DFT results

We ran DFT-LDA on Cs (cesium) in Fm-3m and found that its DOS within ~0.2 eV of E_F is 1.244 states/eV per atom and its avg. Fermi velocity v_F is 5.597 10⁵ m/s. We ran DFT (PBE) on LaGdV2O6 in P4/mmm (remark: not the ground state; doubtful) and found that its DOS within ~0.2 eV of E_F is 0.849 states/eV per atom and its spin polarization near the Fermi level is 0.12 %.